We ran r2SCAN meta-GGA on La3PtCu (space group C2/m, monoclinic) and found that its μ_0M_s is 0.051 T and its spin polarisation P(E_F) is -5 %. We ran r2SCAN+rVV10 shifted to the HSE06 gap on Ba3GeAs4 (space group Pnma, orthorhombic) and found that its long-wavelength refractive index is 3.55, its high-frequency relative permittivity is 12.6, its refractive index at 589 nm is 3.44, its Δn (long-wavelength limit) is 0.647, its birefringence Δn at 589 nm is 1.618 and its direct optical absorption onset E_onset at 1 μm⁻¹ is 1.20 eV.